Computed values

Task: estimate the DFT (PBEsol) result for CdInGaSiO<sub>6</sub> (space group R3, #146).
Answer: volume 10.7 Å³ per atom

Task: estimate the LAK result for ordered Mg<sub>2</sub>Si<sub>0.5</sub>Ge<sub>0.5</sub> (space group R-3m, #166) (remark: doubtful: it includes the strain energy of another functional's geometry).
Answer: energy of formation -0.18 eV per atom

Task: estimate the r2SCAN meta-GGA result for MgCdSi2P4 (space group I-4).
Answer: bulk modulus 82 GPa

Q: What does r2SCAN+SOC give for Sc4PAsBi2 (space group P2/m)?
A: The density of states within about 0.2 eV of the Fermi level is 0.248 states/eV per atom.